Computed values

The point defect V_Ca (q = 0) (4-fold site) in Ca₅F₂N₄Nb (#38) (36-atom cell) was studied in LDA, where its N(E) within ~0.4 eV of EF equals 0.088 states/eV per atom.
The point defect Pt_Ru (7-fold site) in Co₄Ge₂Ru₃Si₂ (#156) (1 in 9) was studied in r²SCAN (remark: doubtful), where its net spin magnetic moment per cell equals 15.46 Bohr magnetons.